Calculated properties

[DFT (r2SCAN)] B2 ScAl, Hf dopant on a Sc site (HfSc), 1 in 16: density of states within about 0.4 eV of the Fermi energy = 0.471 states/eV per atom